{"compound": "a free-standing (101) film of 8 cation layers cut from polar orthorhombic (Pca21) HfO2", "system": "polar axis c, in-plane lattice relaxed, with areas as cut, with 1 × (OH⁻ added on the positive face and H⁺ added on the negative face) per 36 Å² cell", "method": "r2SCAN+rVV10", "remark": "the same calculation in HSE06 missed its lab check; sensitive to the arrangement of H; the k-mesh can miss a band edge", "ionisation energy from the bulk band edge (polarisation's positive face) [eV]": 6.29, "depth of the bulk valence band maximum below the vacuum level of the negative polar face [eV]": 6.28}
{"compound": "free-standing (-101) slab of monoclinic (P21/c) ZrO2 with 8 cation layers", "system": "with 1 H2O taken up on each face per 35 Å² cell", "method": "r2SCAN+rVV10", "remark": "the same calculation in HSE06 missed its lab check; sensitive to the arrangement of H; the k-mesh can miss a band edge", "ionization energy from the bulk VBM averaged over both surfaces [eV]": 6.99}
{"compound": "substrate-free Hf0.5Zr0.5O2 film 6 cation layers thick, cut parallel to the (110) plane of the non-polar Pbcn crystal", "system": "indexed on a 5.0 × 5.7 × 5.2 Å cell, Hf and Zr in alternate planes, bare", "method": "one-shot HSE06 on r2SCAN+rVV10 orbitals and geometries", "remark": "this method missed its lab check; the k-mesh can miss a band edge", "ionization energy from the bulk VBM averaged over both surfaces [eV]": 7.67}
{"compound": "a free-standing (100) film of 3 cation layers cut from brookite (Pbca) TiO2", "system": "indexed on a 9.2 × 5.4 × 5.1 Å cell, bare", "method": "one-shot HSE06 on r2SCAN+rVV10 orbitals and geometries", "remark": "this method missed its lab check; the k-mesh can miss a band edge", "ionization energy from the bulk VBM at the surface with the higher vacuum level [eV]": 8.90, "depth of the bulk valence band maximum below the lower of the two surface vacuum levels [eV]": 8.72}
{"compound": "T-phase (P42/nmc) ZrO2 (101) film with 6 layers of metal ions and vacuum on both sides", "system": "indexed on a 3.6 × 3.6 × 5.2 Å cell, bare, doped with 2 Gd for Zr and 1 O vacancy per 45 Å² cell, dopants in the outermost cation layer", "method": "one-shot HSE06 on r2SCAN+rVV10 orbitals and geometries", "remark": "not checked against measurements; the k-mesh can miss a band edge; 4f levels left out", "ionization energy of the surface near the dopants [eV]": 7.61, "ionization energy (IE) on the side opposite the dopants [eV]": 7.74, "χ (dopant-side surface) [eV]": 2.27, "electron affinity χ on the far side of the film [eV]": 2.40, "computed E_gap (counting any surface states) [eV]": 5.33}
{"compound": "free-standing β-Ga2O3 (100) slab (C2/m phase) with 8 cation layers", "system": "indexed on a 12.2 × 3.0 × 5.8 Å cell, bare", "method": "one-shot HSE06 on r2SCAN+rVV10 orbitals and geometries", "remark": "this method missed its lab check; the k-mesh can miss a band edge", "ionization energy from the bulk VBM averaged over both surfaces [eV]": 8.17}